PBE+U run on AgFeNbO₄ [P4₁22] finished: largest spin moment on one atom = 3.730 μB
DFT-r2SCAN run on Li₃Fe₃SbO₈ [C2/m] finished: largest spin moment on one atom = 4.050 μB